Crystal, Space group, Case, Theory, Remark, Result
rhombohedral YOF, R-3m, Ag on Y's site, DD-RSH-CAM, the carriers may be the host's own; a charge may not be stable; a further charge may be stable, most positive stable charge state 2 e
wurtzite-structure GaN containing 4.17 at.% strontium and 4.17 at.% hafnium relative to total cations, -, "stress-free, one quasi-random Ga44Sr2Hf2N48 cell, uniform polarization reversal through the layered hexagonal structure", LDA, not checked against measurements, "energy barrier to polarisation reversal, ΔE_b 420.7 meV per formula unit; energy difference between the reversed and initial states at fixed dopant positions 6.4 meV per formula unit; half the switched polarization along c 131.2 μC/cm²"
indium gallium zinc oxide, P2/m, "Li incorporated on the Zn sublattice next to Sn incorporated on the Ga sublattice (LiZn–SnGa), with its cations ordered, net spin 1 μB at charge +1 and 0 μB at charge 0", DD-r2SCAN, "from an extrapolated curve; such barriers missed their lab check, and real ones can be far lower", "non-radiative electron-capture barrier by Marcus theory, starting from charge state +1 0.83 eV; classical thermal barrier for hole capture from the 1D configuration-coordinate model, starting charge state 0 0.01 eV; non-radiative hole-capture barrier by Marcus theory, starting from charge state 0 0.03 eV"
Ag at the coincidence heterointerface of Ir(111) on Si-terminated 3C-SiC(111), -, "one solute atom per 0.77 nm², matched at 4:3 surface cells, rotated by 30°, SiC strained by 1.9% and 1.9%", PBEsol, "the same calculation in r2SCAN missed its lab check; an idealized interface, with no sites tried inside the SiC; the conductor would break within itself first", "Δ(2γ_int) per solute atom in the Rice-Wang model, solute on the Ir fracture surface (negative = embrittling) -0.45 eV"
the reaction CO* → C* + O* on Si-terminated TaSi2(10-12) precovered with 15.7 Si per nm², -, 1.53 nm² cell, harmonic transition-state theory on r2SCAN+rVV10//rev-vdW-DF2, the same calculation in rev-vdW-DF2 missed its lab check on clean surfaces' barriers; an adsorbed state may be short-lived; the layer has a lower arrangement that the search missed; the saddle has no imaginary mode on a rigid slab; the surface itself rearranges; the layer is metastable, lg(k_fwd/s⁻¹) at 200 °C 6.2; lg(k_fwd/s⁻¹) at 300 °C 7.2; lg(k_fwd/s⁻¹) at 400 °C 7.9
Zr in place of one Mo atom 2.3 Å below the stepped Mo(321) surface, -, -, rev-vdW-DF2, "run without spin, though it may be magnetic", height of Zr relative to the top atomic plane of the clean surface -2.31 Å; Zr offset from the lattice site 0.02 Å; shortest Zr–Mo distance 2.68 Å; QTAIM charge of Zr 1.08 e; largest host-lattice atomic displacement u_max 0.21 Å
amorphous In-Ga-Zn-O (In:Ga:Zn = 1:1:2), -, "O atom (neighbours Ga at 1.88 Å (which has 4 O), Zn at 1.99 Å (4 O), Zn at 2.01 Å (4 O), Zn at 2.02 Å (4 O); 2.99 Å from the defect) at an O vacancy holding one H (charge +1; as H on metal; the missing O was bonded to 2 Ga and 1 Zn; nearest metals Ga at 1.8 Å, Zn at 2.2 Å, Ga at 2.9 Å, Zn at 3.1 Å and Zn at 3.2 Å)", HSE06 ΔSCF on r2SCAN geometries, "not checked against measurements; a learned potential made the glass; includes a lasting rearrangement of the glass; without the cell's charged background, about 0.2 eV higher per unit of positive charge", O 1s core-level binding energy shift relative to the O average in the defect-free film 1.18 eV
N on O's site near the interface of SiO2 on Si(001), -, "5.5 Å into the amorphous SiO2 from interface 2, at a site bonded to 2 Si, Fermi level at the VBM of Si, against N2 molecules and O2 molecules", HISS, one site in one model; not checked against measurements, formation energy (q = 0) 5.49 eV; formation energy (q = -1) 5.86 eV
elemental silicon, -, "Ge substitutional next to a N interstitial (Ge_Si–N_i), net spin 0 μB at charge +1 and 1 μB at charge 0", HSE06, -, generalised configuration coordinate offset ΔQ between the +1 and 0 charge states 2.21 amu^½ Å; largest shift in atomic position between the relaxed +1 and 0 charge states 0.39 Å
"initially bare Nb(110), after adsorbing 3.3 F per nm²", -, "reaction F(g) → F(surface), 0.92 nm² cell", r2SCAN+rVV10, this method missed its lab check, mean ΔE_rxn from zero up to this coverage -6.01 eV
reaction Ni(CH3CH(CH2)CH3)Cl* + H* → NiCl* + CH3CH(CH3)CH3* on Al-terminated Ni2Al3(10-11), -, -, optB88-vdW//rev-vdW-DF2, "the same calculation in rev-vdW-DF2 missed its lab check; the path may rise further; only an estimate, as no saddle converged", barrier height from the separately adsorbed reactants 1.09 eV
"hydroxylated α-cristobalite SiO2(101) (single silanols, 4.9 OH/nm²)", -, "band of the rock of CH3 bonded to Si (mixed with the antisymmetric Si-C stretch of CH3 bonded to Si; the 3rd highest in wavenumber of 3 such; 2 modes per cell) at the reacting site before the step O-SiMe3* + AlMe3 → O-AlMe2* + SiMe4 (earlier: SiMe3(NMe2) binds at O-H and loses NMe2 as HNMe2), 1.6 nm² cell", rev-vdW-DF2, "such values missed their lab check in r2SCAN+rVV10; less sure, as it couples to atoms that were held", intensity-weighted band centre (harmonic) 659 cm⁻¹
crystalline ZnTe (F-43m) containing 6.25 Br_Te impurities per hundred Te sites (1.1×10²¹ cm⁻³), -, "periodic array of neutral dopants, at the undoped r2SCAN+rVV10 lattice, no spin-orbit coupling", r2SCAN, not checked against measurements, E_c(L) − E_CBM in the undoped host 0.355 eV; doping shift ΔE_L − ΔE_c of the CB valley at L relative to the band edge 0.191 eV
BiSbTe3, P2/m, "Ge incorporated on the Te sublattice (GeTe), an ordered alloy, on the 2n site with 1 Sb + 2 Bi neighbours at a mean 3.04 Å", r2SCAN+rVV10 with HSE06 band edges, "an unsure finite-size correction; spin-orbit coupling matters here, and is left out; this method missed its lab check", (0/-2) thermodynamic transition level above the valence band edge 0.09 eV; (0/-2) thermodynamic transition level below the conduction band edge 0.52 eV
"MFM capacitor at V = 0 (film: Pca21 HfO2 (001), both electrodes: Mo (110))", -, "10 cation planes thick, bcc Mo strained to fit the film, abrupt single-domain model, polarization counted from cubic fluorite", LDA on r2SCAN+rVV10 geometries, the same calculation in HSE06 missed its lab check, n-type Schottky barrier with polarisation pointing away from the interface 1.57 eV; conduction-band offset from the electrode Fermi level (P toward the interface) 1.99 eV; hole Schottky barrier height with polarization pointing away from the interface 2.73 eV; hole barrier height for polarization directed toward the interface 2.31 eV
clean Pt(111) single-crystal surface, -, "ordered monolayer of the alcohol C18H38O (R-OH → RO* + ½ H2, R = octadecyl), 3.75 molecules per nm², 1 per cell", rev-vdW-DF2, -, "number of gauche torsions along the tails, N_g 0 per cell; average number of bonds anchoring the adsorbate to the surface 1 per molecule; O(molecule)–Pt(surface) bond length 2.00 Å"
a free-standing (001) film of 6 cation layers cut from monoclinic (P21/c) ZrO2, -, "2×1 cell, bare, doped with 2 Nd for Zr and 1 O vacancy per 54 Å² cell, dopants in the outermost cation layer", one-shot HSE06 on r2SCAN+rVV10 orbitals and geometries, the same calculation in r2SCAN+rVV10 missed its lab check; includes a lasting rearrangement of the host; the doped film is only metastable with the dopants in the middle; includes a rearrangement of a face with the dopants in the middle, "segregation energy from the film center, negative if favorable -0.697 eV per Nd"
amorphous HfO2 film on amorphous Al2O3, -, O atom (bonded to 4 Hf at 2.02 to 2.80 Å; 6.0 Å from the defect's centre; 5.5 Å into the amorphous HfO2 from the interface) at an O vacancy (charge -2; 0.5 Å into the amorphous HfO2 from the interface) in a stack, HSE06, one small model of the interface; includes a wider rearrangement of the stack, "oxygen partial atomic charge (IAO scheme, ground state) -0.77 e"
ordered Mg0.5Zn0.5O, Pmc2_1, "Bi incorporated on the Mg sublattice (BiMg), an ordered alloy, with the pure elements as reservoirs", HSE06, not checked against measurements, formation energy with the Fermi level at midgap 4.28 eV; q minimizing the formation energy E_f(q) at E_F = E_g/2 above the VBM 1 e; formation energy E_f of the defect with charge +1 for a Fermi level at the top of the valence band 2.34 eV
ordered Hf0.5Zr0.5O2, P2_1, "Sc incorporated on the Hf sublattice (ScHf), an ordered alloy", r2SCAN, -, scandium Bader net charge at a total defect charge of +1 2.11 e; scandium Bader net charge at a total defect charge of -1 2.14 e
H2 on Co/Si-terminated CoSi(100) with 8.5 preadsorbed Cl atoms/nm², -, 1.17 nm² cell, r2SCAN+rVV10//rev-vdW-DF2, the same calculation in rev-vdW-DF2 missed its lab check on clean surfaces; the surface itself rearranges; the slab's lower magnetic state isn't used, binding energy to the surface (negative if bound) -0.23 eV; ΔE_ads relative to the clean surface (positive = weaker adsorption) 0.61 eV
aluminium nitride, -, "native N interstitial next to a native N interstitial (N_i–N_i), charge -1, spin 1/2, about C1 symmetry, nucleus: Al with 5 N at 1.90 to 2.00 Å, 1.91 Å from the atom with the most spin", PBEsol on HSE06 geometries, "the sign means little, as η is near 1", aluminum-27 nuclear quadrupole coupling eQV_zz/h -9.76 MHz
niobium monoarsenide, I4_1md, "free-standing (112) nanofilm (thickness 1.13 nm), 10 atomic layers, unlike faces with the top one Nb-terminated, with 3.2 H atoms/nm² adsorbed in an ordered layer on the top face, 300 K, current along [1-10]", r2SCAN, "not checked against measurements; magnetic here, unlike the bulk, perhaps spuriously; functionals differ widely on its moments; very sensitive to the Fermi level", ballistic conductance per width G/W at -0.2 eV relative to the Fermi level 1.75 G₀/nm; ballistic conductance per width G/W at -0.1 eV relative to the Fermi level 0.965 G₀/nm; ballistic conductance per width G/W at +0.1 eV relative to the Fermi level 1.71 G₀/nm; ballistic conductance per width G/W at +0.2 eV relative to the Fermi level 2.73 G₀/nm
fluorinated monoclinic HfO2(-111) with a surface F density of 18.3 × 10¹⁴ cm⁻², -, "C atom (bonded to H and 2 C; one of 4 alike) of intact adsorbed benzotriazole, coverage 0.76 per nm²", HSE06 ΔSCF on r2SCAN+rVV10 geometries, "not checked against measurements; the surface is metastable, as it has a lower form; a bond of the surface opens", "core-level C 1s binding-energy shift (relative to C bonded to H and 2 C in gaseous benzotriazole, a mean over 4 such atoms) 1.10 eV"
polar orthorhombic (Pca21) ZrO2 with Er on 6.25% of the cation sites and compensating vacancies on 1.56% of the O sites, -, "clamped to the polar phase's (001) plane at +2% biaxial strain, in its own lowest orientation, one quasi-random Zr30Er2O63 cell", r2SCAN+rVV10, -, "cell volume per cation 34.96 Å3; σ_in-plane, mean (+ tensile, − compressive) 5.6 GPa"
CH2-bridged OSG (SiCOH) with CH2 at 25% of the bridging sites (modeled as Si32C16O48H32), -, "reaction Si-C + H2S → Si-SH + H-C of one molecule with one Si-C bond, at one 1.9 Å bond picked for a low product, with the attacked Si bonded to 1 O and 3 C, and the leaving C to 2 H and 2 Si at angles of 108°, 109° and 117° to the bond", rev-vdW-DF2 on r2SCAN+rVV10 geometries, not checked against measurements; the glass is a bond-switching model, E(pre-reaction complex) − E(empty glass) − E(free molecule) -0.01 eV
the intermediate in the aqueous cleavage of the Ge-O bond of GeH2(GeH3)-OH (a cluster model of germanium) by water, -, "3 further explicit waters, in pure water, associative path; at this point: adduct", B3LYP-D4/C-PCM, -, d(Ge–O) for the bond to the leaving group 2.162 Å
zinc telluride, -, "F incorporated on the Te sublattice (FTe), charge +1, F relaxed off the site, no free-carrier scattering", HSE06 (partly with r2SCAN force constants) + T-matrix and Boltzmann transport, the same calculation in r2SCAN missed its lab check on dopants that give free carriers; the defect's scattering is probably a little low, "lattice thermal conductivity at 300 K for a defect concentration of 1 × 10¹⁷ cm⁻³ 17.9 W/(m·K); lattice thermal conductivity κ_L (300 K, 1e18 defects/cm³) 17.4 W/(m·K); lattice thermal conductivity (LTC) with 1 × 10^19 defects/cm^3 at T = 300 K 14.1 W/(m·K); κ_L at 300 K with 1 × 10²⁰ defects/cm³ 6.80 W/(m·K); lattice thermal conductivity κ_L (300 K, 1e21 defects/cm³) 2.24 W/(m·K)"
a shorted capacitor of polar (Pca21) Hf0.5Zr0.5O2 (111) between Rh(111) electrodes, -, "6 cation planes thick, ordered alloy, fcc Rh strained to fit the film, abrupt single-domain model, polarization counted from cubic fluorite, with 1/2 O added for each outermost cation at its top interface, polarized away from the top interface", HSE06 band edges on the r2SCAN+rVV10 line-up, this method missed its lab check, n-type Schottky barrier with polarisation pointing away from the interface 3.08 eV; conduction-band offset from the electrode Fermi level (P toward the interface) 2.65 eV; hole Schottky barrier height with polarization pointing away from the interface 2.65 eV; hole barrier height for polarization directed toward the interface 3.08 eV
scandium trialuminide, Pm-3m, "random distribution of Sb on the Al sublattice, 2.9 per 100 lattice sites, or 4% of the Al sites", PBEsol, -, DOS at E_F 0.37 states/(eV atom)
indium monophosphide, -, "P antisite on the In site next to the In vacancy (PIn–VIn), charge -1, atom: P with 4 P at 2.18 to 2.26 Å, part of the defect", HSE06 ΔSCF on r2SCAN geometries, "such values missed their lab check, which had only other elements; one k-point can split like atoms by about 0.3 eV", P 2p binding energy shift with respect to the pristine bulk 2.94 eV
"isolated Ti_ad on Ta(110) (biaxial tension, ε = 1.5%)", -, -, r2SCAN+rVV10, this method missed its lab check on metal adatoms; functionals disagree on its spin, adsorption energy relative to the free atom (negative = bound) -4.626 eV